Within r2SCAN+rVV10, an I atom (bonded to H, and to Ir of the surface) of intact adsorbed HI on bare Ir(111) (coverage 0.98 per nm²) (remark: at best metastable, as a reacted form is lower) is found to have an iodine–hydrogen bond length of 1.64 Å, an iodine–iridium bond distance to the surface of 2.66 Å and a vertical distance above the highest heavy atom of the adsorbate-free surface of 2.7 Å.